r2SCAN+rVV10 gives a 2-atom Ru cluster on bare C54-TiSi2(001) (lowest form found, including any reaction with the surface) (remark: it reacts with the surface, and a lower structure may well be missing; the thin slab distorts; the surface is metastable, as it has a lower form) a Q_Bader of the cluster of -2.64 e and an energy to detach the cluster from the support with its shape held frozen (positive if bound) of 14.35 eV. r2SCAN+rVV10 predicts that W_6/α-MoO3(010) (clean surface) (lowest in energy among the heaped or upright isomers) (remark: may include a change of the surface itself; an atom lies within the surface) has a Q_Bader of the cluster of 7.76 e and a Hirshfeld net spin population N↑ − N↓ of the cluster of 0.8 μ_B.